Computed values

Compound; Symmetry; System; Method; Remark; Result
α-alumina; -; Ni-on-Al substitution (Ni_Al), overall spin moment 0 μB when the defect charge is +1, 1 μB when it is 0; r²SCAN; -; "offset ΔQ of the potential energy curve minima for charge states +1 and 0 1.10 amu^½ Å; maximum atomic displacement between charge states +1 and 0 0.10 Å"
4H-SiC(0001̄) surface with every top-layer C capped by one H, after 1.0 H per nm² are exchanged for I; -; surface area of 0.98 nm² per cell; rev-vdW-DF2//r²SCAN+rVV10; "on the hexagonally stacked one of this polytype's two terraces; r2SCAN+rVV10 missed its lab check on level shifts"; surface-modification-induced change in vacuum level relative to the electrostatic potential at the slab center 0.44 eV
Mg4 cluster adsorbed on clean TaC(100); -; lowest-energy flat-lying configuration; r²SCAN+rVV10; -; "shortest Mg-Mg distance in the cluster 3.06 Å; d_min(C_surf) 2.19 Å; net Hirshfeld spin moment of the cluster 0.0 μB; cluster–substrate binding energy excluding the relaxation of the detached cluster (positive = bound) 7.10 eV"
surface reaction CH₂CHCH_ads → CHCHCH_ads + H_ads on single-crystal Rh(100); -; -; optB88-vdW//rev-vdW-DF2; not checked against measurements; ΔE of reaction with adsorbates at infinite separation -0.22 eV
α-cristobalite SiO₂(101) surface with 4.9 single silanol groups/nm²; -; "reaction Si-O-H* + Zr(NMe2)4 → Si-O-Zr(NMe2)3* + HNMe2 (next cycle's ligand exchange; following O-H* + SiCl4 → O-SiCl3* + HCl and then O-SiCl3* + H2O → O-SiCl2(OH)* + HCl and then O-SiCl2(OH)* + H2O → O-SiCl(OH)2* + HCl and then O-SiCl(OH)2* + H2O → O-Si(OH)3* + HCl; the grafted Si is bonded to one O of the surface), in-plane supercell area of 1.63 nm²"; RPBE//r²SCAN+rVV10; "r2SCAN+rVV10 missed its lab check on barriers; no saddle was found; the barrier from the intact adsorbed state is unknown"; overall ΔE‡ including the desorption step (greatest rise from any state to any that follows it) 0.00 eV
rutile GeO2; P42/mnm; Rh on Ge's site, in its lowest form at each charge; DD-r²SCAN; not checked against measurements; "minimum eigenvalue of the elastic dipole tensor P(q = -1), electron chemical potential at the VBM (positive for a defect that expands the host) 6.0 eV; intermediate principal value of the elastic dipole tensor (positive = expansive) for charge state -1, Fermi level at the VBM 11.0 eV; largest eigenvalue of the defect force-dipole tensor at charge -1, with the Fermi level at the valence band edge (positive when the defect expands the lattice) 13.8 eV"
MoS₂ in the monolayer limit; -; one impact of a neutral 25 eV F atom, normal incidence, aimed 0.1 Å from the highest Mo atom, path passing 1.77 Å from one top S and 1.80 Å from another, slab at 0 K, depth below the host's highest atom (negative above); r²SCAN molecular dynamics; one trajectory, not a mean; "potential energy change at 108.8 fs 10.59 eV; potential energy change at 653.6 fs 8.44 eV"
gallium nitride; -; defect pair of a Be-on-Ga substitution and a Be-on-Ga substitution (Be_Ga–Be_Ga), charge -1, Cs symmetry, local vibrational mode: the 7th highest of 9, in a phonon gap; r²SCAN; -; "mode kinetic energy fraction on N at 1.70 Å from the defect's Be 0.29; E_kin(atom)/E_kin(mode) for the defect Be closer to its nearest N 0.24; mode kinetic energy fraction on N at 1.71 Å from the defect's Be 0.21; mode kinetic energy fraction on N at 1.72 Å from the defect's Be 0.04; vibration angle from the c-axis for the defect Be atom that is closer to its nearest N neighbor 77 °"
Si–O scission in SiO₂ by NH₂OH(aq) (attacking atom: O, cluster model: SiF₃-OSiH₃); -; explicit solvation by 3 further H2O, 1 mol dm⁻³ etchant, associative mechanism as an alternative to the lowest route found; r²SCAN-D4/SMD//B3LYP-D4; this method missed its lab check; overall free-energy barrier ΔG‡ (25 °C, largest climb from the reactants or any earlier minimum) 43.6 kJ mol⁻¹
zirconium disilicide; Cmcm, No. 63; S at an interstitial site (Sᵢ), minimum-energy position, for H₂S decomposing to dissolved S and free H₂; RPBE on rescaled r²SCAN geometries; not checked against measurements; "energy of solution ΔE_sol (ZPE not included) 3.54 eV; ΔE_sol (with r2SCAN ZPE correction) 3.45 eV"
surface reaction cyclo[C(O)CCCHCHCH](a) → CCCHCHCHCO(a) on the Ir(100) facet; -; -; non-spin-polarized r²SCAN+rVV10//rev-vdW-DF2 in VASP; "the same calculation in rev-vdW-DF2 missed its lab check; these minima needn't be the lowest"; "E_a (forward, from the last local minimum before the TS) 0.780 eV; reverse barrier from the local minimum just after the transition state 0.374 eV"
bare In0.5Ga0.5As(110); -; "surface Ga atom (bonded to 2 As, and to O of the adsorbate; 0.8 Å below the adsorbate-free surface's top heavy atom) beside adsorbed atomic O, coverage 0.69 per nm²"; PBEsol ΔSCF on r²SCAN+rVV10 geometries; "its lab check passed, but had no case like this; the alloy is an ordered stand-in; a bond of the surface opens"; Ga 2p3/2 binding energy shift relative to the substrate peak 0.26 eV
fluorinated wurtzite ZnO(10-10), with 11.9 F per nm²; -; "surface Zn atom (bonded to 2 O and F, and to F of the adsorbate; 2.6 Å below the adsorbate-free surface's top heavy atom) beside intact adsorbed MoF6, coverage 0.75 per nm²"; HSE06 ΔSCF on r²SCAN+rVV10 geometries; "its lab check passed, but had no case like this; the surface is metastable, as it has a lower form; partly dissociated, with a bond stretched by over 18%; its calibration, in a metal, may not carry over; at best metastable, as a reacted form is lower; a bond of the surface opens"; E_B(Zn 2p3/2) (adsorbate-free surface E_vac = 0, calibrated to one experimental line) 1029.12 eV
interstitial Au atom in organosilicate glass (SiCOH) with a single methyl group per Si; -; defect charge 0, ensemble average over cells; r²SCAN; "not checked against measurements; the glass is a bond-switching model; a saddle is unconfirmed; a lower path may be missing"; activation barrier for moving 10 Å from the ground-state site 1.21 eV
hydroxylated m-ZrO₂(1̄11) at a bridging OH coverage of 4.5 nm⁻²; -; "surface Zr atom (bonded to 7 O, and to O of the adsorbate; 1.2 Å below the adsorbate-free surface's top heavy atom) beside intact adsorbed CoCp(CO)2, coverage 0.75 × 10¹⁴ cm⁻²"; PBEsol ΔSCF on r²SCAN+rVV10 geometries; "its lab check passed, but had no case like this; its calibration, in a metal, may not carry over; less sure, as electrons probably drifted into a level that the hole pulls down; less sure for a transition metal in a compound"; E_B(Zr 3d5/2) (adsorbate-free surface E_vac = 0, calibrated to one experimental line) 186.24 eV
W vacancy near the interface of amorphous Al₂O₃ on monolayer WSe₂; -; z = 3.2 Å into the ML WSe₂ from interface 2, site with 6 Se nearest neighbours; TASK; "one site in one model; the carrier is trapped on other atoms nearby; the same calculation in HSE06 missed its lab check"; "U_eff = E(q+1) + E(q−1) − 2E(q) at q = 0 1.05 eV; U_eff = E(q+1) + E(q−1) − 2E(q) at q = -1 0.67 eV"
Si₅₂N₅₆H₁₆ model of Si-rich a-SiN:H with 13% hydrogen content; -; reaction Si-H + HBr → Si-Br + H2 of one molecule with one Si-H bond, one representative 1.49 Å bond, attacked Si coordinated by 2 H and 2 N, leaving H by 1 Si; PBE0-D3(BJ) on r²SCAN+rVV10 geometries; "the same calculation in r2SCAN+rVV10 missed its lab check on reaction energies; the glass is a bond-switching model"; energy of reaction (referenced to the free gas and pristine glass, with the byproduct desorbed to the gas phase, negative when favorable) -0.60 eV
layered hexagonal (held flat) AlN with Be on 8.33% of the cation sites and Si on 8.33% of the cation sites; -; stress-free, one quasi-random Al40Be4Si4N48 cell; r²SCAN+rVV10; not checked against measurements; "unit-cell edge length a 3.238 Å; unit-cell edge c 4.163 Å"
the gas-phase dissociative ionization e⁻ + Zr(OMe)4(NHMe2) → Zr(OMe)4 + HNMe2⁺ + 2 e⁻; -; -; r²SCAN-D4//ωB97X-D3(BJ); not checked against measurements; thermodynamic threshold (T = 0 K) 8.64 eV
O vacancy with added 2 F near the interface of La-doped HfO2/SiO2 on Si(001); -; d = 0.2 Å into a-HfO₂ from the first SiO₂/HfO₂ interface (interface 2); r²SCAN; "one site in one model; not checked against measurements"; binding energy against dissociation into 2 free F atoms (positive = bound), with charge 0 conserved 12.12 eV
a-InZnO (In:Zn = 5:1); -; "O atom (bonded to 3 In and 1 Zn; to 3 In without the defect; 2.89 Å from the defect) at interstitial H (charge -1; as a hydroxyl; nearest metals In at 2.7 Å, In at 2.7 Å, In at 2.9 Å, In at 3.3 Å and In at 3.3 Å)"; HSE06 on r²SCAN geometries; "such values missed their lab check; a learned potential made the glass; metals trap two of the electrons, and in HSE06 such forms are almost never as stable as charge +1; includes a lasting rearrangement of the glass"; nuclear quadrupole coupling constant C_Q of ¹⁷O -3.68 MHz
tungsten disilicide; I4/mmm, No. 139; interstitial He (Heᵢ) diffusion, highest-D direction, (001) in-plane; r²SCAN + harmonic transition-state theory; "not checked against measurements; most of the impurity would be trapped at vacancies, so a measured diffusivity would be lower"; "log10 diffusivity (m²/s, T = 100 °C) -13.1; log10 diffusivity (m²/s, T = 400 °C) -9.9; log10 diffusivity (m²/s, T = 800 °C) -8.4; activation energy for diffusion from the Arrhenius slope at 400 °C 0.54 eV; log10 D_0 (D_0 in m²/s, T = 400 °C) -5.8"
Fd-3m Si with [Cd_Si] = 1.5×10²¹ cm⁻³ (3.12% of lattice sites); -; periodically doped with neutral impurities, r2SCAN cell parameters from before doping, excluding SOC; r²SCAN; "not checked against measurements; its carriers are neither clearly free nor bound; the valence band edge is ill-defined"; "calculated VBM-referenced mean energy of the in-gap impurity band (IB) 0.19 eV; calculated lowest energy of the dopant-induced band in the gap, referenced to the top of the valence band -0.09 eV; calculated maximum energy of the in-gap impurity band (IB), referenced to E_v 0.58 eV; in-gap impurity band (IB) occupancy 39 %; Cd character of the in-gap impurity band 17 %; proportion of the impurity-induced gap states on the cadmium atom's nearest neighbours 31 %"
hydroxylated (001) surface of monoclinic HfO₂ with 7.6 bridging OH groups per nm²; -; "band of the bend of OH bonded to two Hf (the 3rd highest in wavenumber of 3 such; 4 modes per cell), in-plane cell area of 1.1 nm²"; rev-vdW-DF2; "not checked against measurements; less sure, as it couples to atoms that were held"; out-of-plane IR intensity per cell 42 km/mol
zirconium carbide; Fm3̄m, No. 225; B at an interstitial site (Bᵢ), energetically preferred site, B with 3 C and 1 Zr neighbors; r²SCAN; rough, from a coarse k-mesh; trace of the relaxation volume tensor 7.7 Å3
bare Ta(110); -; "reaction NMe2* → MeN=CH2* + H* (ligand's decomposition on a metal; following HNMe2 → NMe2* + H), 1.23 nm² cell"; transition-state theory on rev-vdW-DF2//r²SCAN+rVV10; "its electronic state is in doubt; the saddle may be that of another motion; the starting surface has a lower form"; "lg(k/s⁻¹), path start → TS, at 100 °C 11.6; lg(k/s⁻¹), path start → TS, at 200 °C 11.8; lg(k/s⁻¹), path start → TS, at 300 °C 11.9; lg(k/s⁻¹), path start → TS, at 400 °C 12.0"
Ti(CH₃)Cl* → TiCl* + CH₃* step on Al-terminated Al₃Ti(110) already holding 5.7 Al(CH₃)* per nm²; -; in-plane cell area 1.4 nm²; rev-vdW-DF2; "this method puts whole depositions too far uphill; the layer rearranges into a lower form than its reference; the layer has a lower arrangement that the search missed; the search may have missed a lower arrangement of the layer"; ΔE of reaction with adsorbates at infinite separation -0.10 eV
hexagonal lanthanum oxide; P3̄m1, No. 164; defect pair of an Al-on-La substitution and a Zr-on-La substitution (Al_La–Zr_La), charge +1, C1 but nearly Cs symmetry, atom: the defect's Al, with 4 O as neighbours; r²SCAN; -; "largest wavenumber from the one-atom partial Hessian (rest of the lattice frozen) 535 cm⁻¹; middle principal Einstein frequency of the atom with the rest of the lattice held fixed 484 cm⁻¹; single-atom vibrational frequency in the softest direction with all other atoms frozen 449 cm⁻¹"
a-InGaO (In:Ga = 3:1); -; "O atom (bonded to 4 In; 2.84 Å from the defect) at an O vacancy (charge +2; the missing O was bonded to 3 In and 1 Ga; nearest metals Ga at 2.0 Å, In at 2.3 Å, In at 2.7 Å, In at 2.8 Å and In at 3.1 Å)"; r²SCAN; "such values missed their lab check; a learned potential made the glass"; "nuclear quadrupole coupling constant C_Q of ¹⁷O 2.90 MHz; EFG asymmetry parameter η 0.84"
amorphous In-Ga-Zn oxide (In:Ga:Zn = 2:1:2); -; "O atom (bonded to 1 In, 1 Ga and 2 Zn; 3.11 Å from the defect) at an O vacancy (charge +2; the missing O was bonded to 2 In and 1 Ga; nearest metals Ga at 2.0 Å, In at 2.2 Å, In at 2.5 Å, Ga at 3.3 Å and Zn at 3.6 Å)"; r²SCAN; "such values missed their lab check; a learned potential made the glass; includes a lasting rearrangement of the glass"; "nuclear quadrupole coupling constant C_Q of ¹⁷O 2.11 MHz; EFG asymmetry parameter η 0.80"
a-Ga₂O₃; -; reaction Ga-O + H2S → Ga-SH + H-O of one molecule with one Ga-O bond, single site chosen for a low-energy TS and product: bond length 1.79 Å, Ga under attack bound to 4 O, departing O bound to 2 Ga with a bond angle of 103°; PBE0-D3(BJ) on r²SCAN+rVV10 geometries; "not checked against measurements; a learned potential made the glass; the search is unsure in glasses with a metal"; insertion energy of the intact molecule from the gas phase to a site beside the bond in the empty glass -0.06 eV
a-Si₂N₂O; -; reaction Si-O + CH3OH → Si-OCH3 + H-O of one molecule with one Si-O bond, attack at the Si of one SiO1N3 unit, 1.64 Å bond taken as typical, leaving O shared by 2 Si with a bridging angle of 114°; PBE0-D3(BJ) on r²SCAN+rVV10 geometries; "not checked against measurements; a learned potential made the glass; other bonds change too"; insertion energy of the intact molecule from the gas phase to a site beside the bond in the empty glass 1.29 eV